{"compound": "methylated a-SiO2 slab modeling SiOCH, bearing 2.8 Si-CH3 groups and 1.4 OH groups per nm²", "system": "reaction O-H* + Ru(tmm)(CO)3 → O-Ru(CO)3(tmm·H)* (Ru(tmm)(CO)3 = tricarbonyl(trimethylenemethane)ruthenium) at a full inhibitor layer of (dimethylamino)trimethylsilane (bound by SiMe3(NMe2) + H* → SiC3H9* + C2H7N; 0.7 per nm²), 10 Pa gas pressure, 1.45 nm² cell", "method": "transition-state theory on optB88-vdW//r2SCAN+rVV10", "remark": "not checked against measurements; one patch of a glass that a learned potential made; the product can fall back, so it assumes a further step that takes 1 s; the slab may have a lower form; with estimated vibrations", "log10 of the net rate per site in s⁻¹, ignoring competing reactions (150 °C)": -16.3, "log10 of the net rate per site in s⁻¹, ignoring competing reactions (250 °C)": -15.9, "log10 of the net rate per site in s⁻¹, ignoring competing reactions (350 °C)": -15.6}
{"compound": "Ru(0001)-(2×2)-O (0.25 ML, hcp sites)", "system": "reaction Ru(tmm)(CO)3 → Ru(tmm)(CO)2* + CO* (Ru(tmm)(CO)3 = tricarbonyl(trimethylenemethane)ruthenium), 10 Pa gas pressure, 1.01 nm² cell", "method": "transition-state theory on r2SCAN+rVV10", "remark": "this method missed its lab check on sticking probabilities; the product can fall back, so it assumes a further step that takes 1 s", "log10 of the net rate per site in s⁻¹, ignoring competing reactions (150 °C)": 1.2, "log10 of the net rate per site in s⁻¹, ignoring competing reactions (250 °C)": 1.1, "log10 of the net rate per site in s⁻¹, ignoring competing reactions (350 °C)": 1.1, "log10 of the net rate per site in s⁻¹, ignoring competing reactions (450 °C)": 1.0}
{"compound": "amorphous Al2O3 with 7.2 OH per nm²", "system": "reaction O-H* + MoCl5 → O-MoCl4* + HCl at a full inhibitor layer of ethanethiol (bound by EtSH + OH* → C2H5S* + H2O; 4.5 per nm²), less one molecule per cell,, 1.11 nm² cell, gas at 10 Pa", "method": "transition-state theory on rev-vdW-DF2//r2SCAN+rVV10", "remark": "not checked against measurements; one patch of a glass that a learned potential made; the slab has a lower form; with estimated vibrations", "log10 of the net rate per site in s⁻¹, ignoring competing reactions (250 °C)": 3.6, "log10 of the net rate per site in s⁻¹, ignoring competing reactions (400 °C)": 2.5, "log10 of the net rate per site in s⁻¹, ignoring competing reactions (550 °C)": 1.8}
{"compound": "β-Si3N4(0001) with 6.0 OH/nm² and 6.0 NH/nm²", "system": "reaction N-H* + HfCl4 → N-HfCl3* + HCl, 10 Pa gas pressure, 1.50 nm² cell", "method": "transition-state theory on rev-vdW-DF2//r2SCAN+rVV10", "remark": "this method missed its lab check on sticking probabilities; a higher saddle may lie on the way; a lower path may exist; includes a surface proton's move; other bonds change too; the slab has a lower form; with estimated vibrations", "log10 of the net rate per site in s⁻¹, ignoring competing reactions (150 °C)": -17.1, "log10 of the net rate per site in s⁻¹, ignoring competing reactions (250 °C)": -13.5, "log10 of the net rate per site in s⁻¹, ignoring competing reactions (350 °C)": -11.5, "log10 of the net rate per site in s⁻¹, ignoring competing reactions (450 °C)": -10.0}
{"compound": "amorphous MoO3 with 4.1 OH per nm² (a model of molybdenum's native oxide)", "system": "reaction [C6H6N]* + Hf(NMe2)4 → NMe2* + [C6H6N]Hf(NMe2)3 (Hf(NMe2)4 = tetrakis(dimethylamido)hafnium) at a full inhibitor layer of aniline (bound by aniline + OH* → C6H6N* + H2O; 2.7 per nm²), 1.46 nm² cell, gas at 10 Pa", "method": "transition-state theory on optB88-vdW//r2SCAN+rVV10", "remark": "not checked against measurements; a structure isn't fully relaxed; an inhibitor lifts off the surface, over an unknown barrier; from a constrained structure, not a true saddle; its electronic state is in doubt; one patch of a glass that a learned potential made; with estimated vibrations", "log10 of the net rate per site in s⁻¹, ignoring competing reactions (150 °C)": -8.2, "log10 of the net rate per site in s⁻¹, ignoring competing reactions (250 °C)": -3.0, "log10 of the net rate per site in s⁻¹, ignoring competing reactions (350 °C)": -0.5}
{"compound": "monoclinic ZrO2(-111), hydroxylated (4.5 bridging OH per nm²)", "system": "reaction C6H11* + H2 → C6H12 + H* at a full inhibitor layer of 3-hexyne (bound by hexyne + H* → C6H11*; 3.0 per nm²), 10 Pa gas pressure, 1.33 nm² cell", "method": "transition-state theory on HSE06-D3(BJ)//r2SCAN+rVV10", "remark": "r2SCAN+rVV10 missed its lab check on layers' densities and losses; the adsorbed and transition states count from slightly different forms of the surface; the reference surface relaxed to a lower form; with estimated vibrations", "log10 of the net rate per site in s⁻¹, ignoring competing reactions (150 °C)": -30.3, "log10 of the net rate per site in s⁻¹, ignoring competing reactions (250 °C)": -24.2, "log10 of the net rate per site in s⁻¹, ignoring competing reactions (350 °C)": -20.0, "log10 of the net rate per site in s⁻¹, ignoring competing reactions (450 °C)": -16.9}
{"compound": "amorphous Ta2O5 with 4.7 OH per nm²", "system": "reaction O-H* + MoO2Cl2 → O-MoOCl2(OH)* at a full inhibitor layer of acetic acid (bound by AcOH + OH* → C2H3O2* + H2O; 3.9 per nm²), less one molecule per cell,, 1.27 nm² cell, gas at 10 Pa", "method": "transition-state theory on r2SCAN+rVV10", "remark": "not checked against measurements; from a constrained structure, not a true saddle; one patch of a glass that a learned potential made; other bonds change too; the product can fall back, so it assumes a further step that takes 1 s; the slab has a lower form; with estimated vibrations", "log10 of the net rate per site in s⁻¹, ignoring competing reactions (250 °C)": -5.7, "log10 of the net rate per site in s⁻¹, ignoring competing reactions (400 °C)": -5.4, "log10 of the net rate per site in s⁻¹, ignoring competing reactions (550 °C)": -6.9}
{"compound": "clean Cu(111) surface", "system": "reaction [C4H10N]* + Hf(NMe2)4 → NMe2* + [C4H10N]Hf(NMe2)3 (Hf(NMe2)4 = tetrakis(dimethylamido)hafnium) at a full inhibitor layer of butylamine (bound by BuNH2 → C4H10N* + ½ H2; 6.1 per nm²), less one molecule per cell,, 10 Pa gas pressure, 1.48 nm² cell", "method": "transition-state theory on optB88-vdW//r2SCAN+rVV10", "remark": "not checked against measurements; a higher saddle may lie on the way; an inhibitor lifts off the surface, over an unknown barrier; from a constrained structure, not a true saddle; includes a rearrangement of the surface; the top may be a constrained point on the way into the layer; with estimated vibrations", "log10 of the net rate per site in s⁻¹, ignoring competing reactions (150 °C)": -16.4, "log10 of the net rate per site in s⁻¹, ignoring competing reactions (250 °C)": -14.3, "log10 of the net rate per site in s⁻¹, ignoring competing reactions (350 °C)": -12.8}
{"compound": "bare W(110)", "system": "reaction Si(nBu)(OH)3 → Si(nBu)(OH)2* + OH* (Si(nBu)(OH)3 = butyltrihydroxysilane), 1.13 nm² cell, gas at 10 Pa", "method": "transition-state theory on rev-vdW-DF2//r2SCAN+rVV10", "remark": "this method missed its lab check on sticking probabilities; the adsorbed molecule has a nearly broken bond; the product can fall back, so it assumes a further step that takes 1 s", "log10 of the net rate per site in s⁻¹, ignoring competing reactions (150 °C)": 4.3, "log10 of the net rate per site in s⁻¹, ignoring competing reactions (250 °C)": 4.3, "log10 of the net rate per site in s⁻¹, ignoring competing reactions (350 °C)": 2.8, "log10 of the net rate per site in s⁻¹, ignoring competing reactions (450 °C)": 0.2}
{"compound": "amorphous HfO2 film surface with an areal OH density of 6.7/nm²", "system": "reaction O-H* + Hf(NEtMe)4 → O-Hf(NEtMe)3* + HNEtMe (Hf(NEtMe)4 = tetrakis(ethylmethylamido)hafnium) at a full inhibitor layer of bis(dimethylamino)dimethylsilane (bound by SiMe2(NMe2)2 + H* → SiC4H12N* + C2H7N; 1.7 per nm²), less one molecule per cell,, 10 Pa gas pressure, 1.19 nm² cell", "method": "transition-state theory on r2SCAN+rVV10", "remark": "not checked against measurements; crowded by its periodic images; one patch of a glass that a learned potential made; other bonds change too; with estimated vibrations", "log10 of the net rate per site in s⁻¹, ignoring competing reactions (150 °C)": 4.1, "log10 of the net rate per site in s⁻¹, ignoring competing reactions (250 °C)": 4.1, "log10 of the net rate per site in s⁻¹, ignoring competing reactions (350 °C)": 3.9}
{"compound": "bare (100) face of TiN", "system": "reaction Ru(EtCp)2 → C14H17Ru* + H* (by C-H scission, on the surface's metal atoms; Ru(EtCp)2 = bis(ethylcyclopentadienyl)ruthenium) at a full inhibitor layer of acetic acid (bound by AcOH → C2H3O2* + ½ H2; 5.6 per nm²), 10 Pa gas pressure, 1.78 nm² cell", "method": "transition-state theory on rev-vdW-DF2//r2SCAN+rVV10", "remark": "not checked against measurements; from a constrained structure, not a true saddle; the final products' energy is unknown; with estimated vibrations", "log10 of the net rate per site in s⁻¹, ignoring competing reactions (150 °C)": -33.1, "log10 of the net rate per site in s⁻¹, ignoring competing reactions (250 °C)": -26.9, "log10 of the net rate per site in s⁻¹, ignoring competing reactions (350 °C)": -22.7}
{"compound": "bare Mo(110)", "system": "reaction Mo(CO)6 → Mo(CO)5* + CO* at a full inhibitor layer of trimethoxy(phenyl)silane (bound by SiPh(OMe)3 → SiC9H13O3* + ½ H2; 1.3 per nm²), 1.54 nm² cell, gas at 10 Pa", "method": "transition-state theory on rev-vdW-DF2//r2SCAN+rVV10", "remark": "not checked against measurements; from a constrained structure, not a true saddle; with estimated vibrations", "log10 of the net rate per site in s⁻¹, ignoring competing reactions (150 °C)": 4.2, "log10 of the net rate per site in s⁻¹, ignoring competing reactions (250 °C)": 4.2, "log10 of the net rate per site in s⁻¹, ignoring competing reactions (350 °C)": 4.1}
{"compound": "Cu2O(100) with 5.6 bridging OH per nm² (a model of copper's native oxide)", "system": "reaction O-H* + MoCl5 → O-MoCl4* + HCl at a full inhibitor layer of bis(dimethylamino)dimethylsilane (bound by SiMe2(NMe2)2 + H* → SiC4H12N* + C2H7N; 1.4 per nm²), 1.43 nm² cell, gas at 10 Pa", "method": "transition-state theory on optB88-vdW//r2SCAN+rVV10", "remark": "not checked against measurements; an unconfirmed saddle; with estimated vibrations", "log10 of the net rate per site in s⁻¹, ignoring competing reactions (250 °C)": 4.1, "log10 of the net rate per site in s⁻¹, ignoring competing reactions (400 °C)": 4.1, "log10 of the net rate per site in s⁻¹, ignoring competing reactions (550 °C)": 4.0}